r2SCAN+rVV10 run on Bi4Zn2SrBa (I4mm, tetragonal) finished: mean Ba Bader volume = 28.6 Å3, mean Sr Bader volume = 20.7 Å3, mean Zn Bader volume = 18.5 Å3, mean Bi Bader volume = 39.3 Å3
r²SCAN run on Pd3Sr2 (Cmce, orthorhombic) finished: mean Sr Bader volume = 19.5 Å3, mean Pd Bader volume = 26.0 Å3
r2SCAN+rVV10 run on PtTe (P4_2/mmc, tetragonal) finished: mean Pt Bader volume = 26.5 Å3, mean Te Bader volume = 25.8 Å3
r²SCAN run on AuWHf2 (P4/mmm, tetragonal) finished: mean Hf Bader volume = 14.2 Å3, mean W Bader volume = 22.6 Å3, mean Au Bader volume = 24.3 Å3
r²SCAN run on SnCu4Cr (F-43m, cubic) finished: mean Cr Bader volume = 12.5 Å3, mean Cu Bader volume = 12.7 Å3, mean Sn Bader volume = 19.6 Å3
r²SCAN run on Pt2NiMg (I4/mmm, tetragonal) finished: mean Mg Bader volume = 4.8 Å3, mean Ni Bader volume = 11.6 Å3, mean Pt Bader volume = 20.3 Å3
r2SCAN+rVV10 run on AcLa3Rb4Te8 (R-3m, rhombohedral) finished: mean Rb Bader volume = 30.3 Å3, mean La Bader volume = 24.1 Å3, mean Ac Bader volume = 27.5 Å3, mean Te Bader volume = 54.5 Å3
r2SCAN+rVV10 run on PdK2P2 (Cmcm, orthorhombic) finished: mean K Bader volume = 22.2 Å3, mean Pd Bader volume = 21.3 Å3, mean P Bader volume = 31.4 Å3
r²SCAN run on Pd3Sr2Ge (R-3m, rhombohedral) finished: mean Sr Bader volume = 17.7 Å3, mean Pd Bader volume = 22.0 Å3, mean Ge Bader volume = 20.6 Å3
r2SCAN+rVV10 run on C6H12CaN4O9S2 (P-1, triclinic) finished: mean Ca Bader volume = 12.0 Å3, mean C Bader volume = 9.9 Å3, mean O Bader volume = 17.2 Å3, mean N Bader volume = 13.2 Å3, mean H Bader volume = 3.2 Å3, mean S Bader volume = 5.0 Å3
r²SCAN run on Pd5Na3F12 (C2/m, monoclinic) finished: mean Na Bader volume = 8.5 Å3, mean Pd Bader volume = 17.8 Å3, mean F Bader volume = 14.2 Å3
r²SCAN run on LuNiSi2 (Cmcm) finished: mean Lu Bader volume = 14.0 Å3, mean Ni Bader volume = 14.8 Å3, mean Si Bader volume = 16.4 Å3